First-principles data

Task: estimate the r2SCAN+SOC result for a silicon-for-arsenic substitution (Si_As) (next to 2 Ga and 2 In) in As3 Ga1 In3 Sb1 in Pmm2 (1 in 12) (remark: doubtful: it includes the strain energy of another functional's geometry).
Answer: ΔE_sub 1.4 eV

Task: estimate the HSE result for an oxygen-for-fluorine substitution (O_F) in elpasolite-type K₂LiFeF₆ in Fm3̄m (1 in 24).
Answer: ΔE_sub 3.7 eV

Q: What does GGA-PBEsol give for a sodium-for-calcium substitution (Na_Ca) in Ca₂RuZn₃ intermetallic in R3̄m (1 in 8)?
A: The ΔE_sub is 0.8 eV.

Q: What does GGA-PBEsol give for a phosphorus-for-tellurium substitution (P_Te) (3-fold site) in Sb4 Te3 in R3̄m (1 in 12)?
A: The ΔE_sub is 0.5 eV.

Q: What does mBEEF give for a cadmium-for-lithium substitution (Cd_Li) in layered LiRhO₂ (1 in 13) (remark: doubtful: it includes the strain energy of another functional's geometry)?
A: The ΔE_sub is 4.7 eV.

Task: estimate the MACE-MPA-0 (machine-learned potential) result for In substituting for Ag in CaPt4Ag in F-43m (1 in 8).
Answer: ΔE_sub -0.9 eV

Q: What does GGA-PBEsol give for Fe substituting for V in Mg2VRh5B2 in P4/mbm (1 in 4)?
A: The ΔE_sub is 0.5 eV.

Task: estimate the HSE result for a cadmium-for-niobium substitution (Cd_Nb) (8-fold site) in Mn5Si3-type pentaniobium trisilicide (1 in 20).
Answer: ΔE_sub 3.1 eV